Computed values

We ran DFT-r2SCAN on TaNb2Fe (space group I4/mmm) and found that its density of states at the Fermi energy is 0.71 per eV per atom.
When Zr2ZnB2 (space group Cmmm, orthorhombic) is calculated with DFT-r2SCAN, the absorptive part ε$_{2}$ of the interband dielectric function averaged from 800 to 2500 nm is 21.
When Rb$_{2}$Cu$_{2}$PuS$_{4}$ (space group C2/m, #12) is calculated with DFT-r2SCAN, the conduction-band density-of-states effective mass is 11 m_0, the conduction-band effective DOS at 300 K is 9.1e+20 cm⁻³, the splitting between the lowest CB and the next like-spin CB is 0.06 eV, the effective hole mass is 2.4 m_0, the hole density-of-states effective mass is 6.0 m_0 and the VB effective density of states at 300 K is 3.6e+20 cm⁻³.
When TiCoB (space group Pnma, #62) is calculated with DFT-r2SCAN, the abs. cross section per particle volume (small sphere in water, 400–700 nm) is 11 μm²/μm³ and the abs. cross section per particle volume (small sphere in water, 700–1350 nm) is 3.7 μm²/μm³.
We ran DFT-r2SCAN on ScTi$_{2}$Pt$_{2}$In$_{3}$ (space group Amm2, #38) and found that its shear modulus is 56.1 GPa, its Young modulus is 146 GPa, its Poisson's ratio is 0.30, its density is 9.66 g/cm3, its K is 121 GPa and its universal anisotropy index (5G_V/G$_{R}$ + K$_{V}$/K$_{R}$ − 6) is 0.16.
When ordered SrSn$_{0.5}$Ge$_{0.5}$ (space group Amm2, #38) is calculated with DFT-r2SCAN, the product of resistivity and electron mean free path along the least favourable axis is 80.8 ×10⁻¹⁶ Ω m².
We ran r2SCAN+rVV10 on Zn(IO$_{3}$)$_{2}$·2H$_{2}$O (space group P$\bar{1}$, #2) and found that its mean atomic volume is 11.2 Å3/atom.
When BiGa$_{2}$AlS$_{6}$ (space group C2/c, #15) is calculated with r2SCAN shifted to the HSE06 gap+SOC, the RI at 589 nm (along b) is 2.97, the 589 nm refractive index along an indicatrix axis inclined at 41° to a is 3.01 and the 589 nm refractive index for polarization 20° off the c-axis is 3.34.
We ran DFT-r2SCAN on MnV$_{4}$S$_{8}$ (space group F$\bar{4}$3m, #216) and found that its saturation magnetisation μ_0M_s is 0.54 T.
When LaY$_{2}$Pd (space group P4/mmm, #123) is calculated with DFT-r2SCAN, the real part of the dielectric function at 633 nm is -6.2 and the imaginary part of the dielectric constant at a wavelength of 633 nm is 18.
When La2Pt4SnGe3 (space group P-4m2) is calculated with DFT-r2SCAN, the real part of the dielectric function at 633 nm is -2.2 and the imaginary part of the dielectric constant at a wavelength of 633 nm is 14.
We ran DFT-r2SCAN on Ti$_{2}$Co$_{3}$Si$_{2}$ (space group R3m, #160) and found that its plasma frequency is 1.61 eV, its RMS Fermi velocity is 1.54 ×10⁵ m/s, its electrical resistivity times electron MFP is 31.0 ×10⁻¹⁶ Ω m², its ħω_p,min is 1.60 eV, its largest intraband plasma frequency is 1.64 eV and its best-axis ρλ is 30.7 ×10⁻¹⁶ Ω m².
When C$_{17}$H$_{14}$ClN$_{3}$O$_{4}$S (space group P$\bar{1}$, #2) is calculated with r2SCAN+rVV10, the 2p-projected electron count per C site in the occupied bands is 2.7, the VBM-referenced center of mass of the occupied C 2p partial DOS is -4.95 eV, the 1s-projected electron count per H site in the occupied bands is 0.7, the VBM-referenced center of mass of the occupied H 1s partial DOS is -5.49 eV, the 2p-projected electron count per O site in the occupied bands is 4.5 and the VBM-referenced center of mass of the occupied O 2p partial DOS is -3.72 eV.
We ran DFT-r2SCAN on BaCoZn$_{2}$Ge (space group P4/mmm, #123) and found that its bulk modulus B$_{0}$ is 67 GPa.
We ran DFT-r2SCAN on BaTi(PO$_{4}$)$_{2}$ (space group P$\bar{3}$m1, #164) and found that its CBM effective mass is 1.60 m_0.
We ran DFT-HSE06 on C$_{10}$H$_{14}$LiN$_{5}$O$_{3}$ (space group P$\bar{1}$, #2) and found that its theoretical energy band gap is 5.05 eV.
We ran DFT-r2SCAN on Y$_{12}$Ge$_{5}$S$_{28}$ (space group P1, #1) and found that its mean atomic volume is 21.6 Å3/atom.
We ran DFT-r2SCAN on CeFeSi (space group P4/nmm) and found that its unscreened intraband plasma energy is 2.06 eV, its lowest bulk plasmon energy is 15.38 eV, its solar-weighted absorptance of an optically thick sample is 47 %, its daylight transmittance of a 10 nm film is 31 % and its absorptive part ε$_{2}$ of the interband dielectric function averaged from 800 to 2500 nm is 37.
We ran DFT-r2SCAN on the 119Sn Mössbauer spectrum of Na2Y2SnS6 (space group C2/m) and found that its Sn IS vs. CaSnO$_{3}$ or SnO$_{2}$ is 1.08 mm/s, its quadrupole splitting ΔE$_{Q}$ of Sn is 0.53 mm/s, its Sn-site V$_{zz}$ is -6.37 ×10²¹ V/m² and its asymmetry parameter of the electric field gradient at Sn is 0.10.
When Mg2CuAl3 (space group P63/mmc) is calculated with DFT-r2SCAN, the unscreened intraband plasma energy is 5.84 eV, the minimum unscreened ħω_p over polarizations is 4.25 eV, the lowest bulk plasmon energy is 14.38 eV, the −Re(ε)/Im(ε) at a wavelength of 633 nm is 0.72, the solar-weighted absorptance of an optically thick sample is 22 % and the daylight transmittance of a 10 nm film is 13 %.
When MoZn$_{7}$ (space group Fm$\bar{3}$m, #225) is calculated with DFT-r2SCAN, the mean Bader atomic volume of molybdenum is 17.0 Å3 and the mean Bader atomic volume of zinc is 13.9 Å3.
When Mg$_{2}$Ni$_{2}$Ge (space group Immm, #71) is calculated with DFT-r2SCAN, the Ni 3d partial density of states at the Fermi level per eV per Ni atom is 0.38, the Ge 4s partial density of states at the Fermi level per eV per Ge atom is 0.039 and the Ge 4p partial density of states at the Fermi level per eV per Ge atom is 0.43.
When MnPd3Ga2 (space group P4/mmm) is calculated with DFT-r2SCAN, the highest spin moment in any atom-centred sphere is 4.22 μ_B.
We ran DFT-r2SCAN on La$_{2}$CuAg$_{3}$ (space group Fmmm, #69) and found that its density of states at the Fermi energy is 0.66 per eV per atom.